gaseous Fe(C6H6)(C4H6), name: (benzene)(butadiene)iron by r²SCAN-D4//ωB97X-D3(BJ) (remark: not checked against measurements; the double hybrid and the other functionals disagree; the ion is at best metastable) => adiabatic electron affinity -0.08 eV, anion vertical detachment energy 1.31 eV
gaseous Cr(CO)5(CNMe), name: pentacarbonyl(methyl isocyanide)chromium by ωB97M-V//ωB97X-D3(BJ) (remark: not checked against measurements) => adiabatic electron affinity (the anion is in loosely held pieces) 0.44 eV, anion vertical detachment energy (the anion is in loosely held pieces) 2.62 eV
gaseous Sc(NHMe)3, name: tris(methylamido)scandium by r²SCAN-D4//ωB97X-D3(BJ) (remark: not checked against measurements; the ion is at best metastable) => adiabatic electron affinity 0.20 eV, anion vertical detachment energy 0.48 eV
gaseous Cr(CO)6, name: hexacarbonylchromium by ωB97M-V//ωB97X-D3(BJ) => adiabatic electron affinity 0.30 eV
gaseous ZrF4(AsH3), name: (arsine)tetrafluorozirconium by r²SCAN-D4//ωB97X-D3(BJ) (remark: not checked against measurements; another form is lower in this method) => adiabatic electron affinity (the anion is in loosely held pieces) 0.48 eV, anion vertical detachment energy (the anion is in loosely held pieces) 2.03 eV
gaseous TiCl2(OMe)2, name: dichlorodimethoxotitanium by ωB97M-V//ωB97X-D3(BJ) (remark: not checked against measurements; unsure, as CCSD(T) disagrees) => adiabatic electron affinity 1.83 eV, anion vertical detachment energy 2.49 eV
gaseous Ni(Me-amd)2, name: bis(N,N'-dimethylacetamidinato)nickel by B2GP-PLYP-D3(BJ)//ωB97X-D3(BJ) (remark: not checked against measurements) => adiabatic electron affinity 0.63 eV, anion vertical detachment energy 1.38 eV
gaseous Fe(CO)2(PF3), name: dicarbonyl(trifluorophosphine)iron by ωB97M-V//ωB97X-D3(BJ) (remark: not checked against measurements; a ground state's spin is unsure) => adiabatic electron affinity 1.62 eV
gaseous Ru(PMe3), name: (trimethylphosphine)ruthenium by B2GP-PLYP-D3(BJ)//ωB97X-D3(BJ) (remark: not checked against measurements; spin-contaminated; this method's vertical and adiabatic electronic energies are in an impossible order, so at least one is poor) => adiabatic electron affinity 0.48 eV
gaseous W(O)Et3, name: triethyloxotungsten by ωB97M-V//ωB97X-D3(BJ) (remark: not checked against measurements) => adiabatic electron affinity 0.92 eV
gaseous Cr(C6H6)(CO)3, name: (benzene)tricarbonylchromium by B2GP-PLYP-D3(BJ)//ωB97X-D3(BJ) (remark: not checked against measurements; the double hybrid and the other functionals disagree; spin-contaminated; the ion is at best metastable; a dipole-bound anion wouldn't show in this basis) => adiabatic electron affinity -0.86 eV
gaseous W(CO)5(NCMe), name: (acetonitrile)pentacarbonyltungsten by ωB97M-V//ωB97X-D3(BJ) (remark: not checked against measurements; the ion may have a lower form) => adiabatic electron affinity (the anion is in loosely held pieces) 0.97 eV